At the TASK level, BeGeP2 (Fdd2) shows a median energy of optical excitations of 5.618 eV.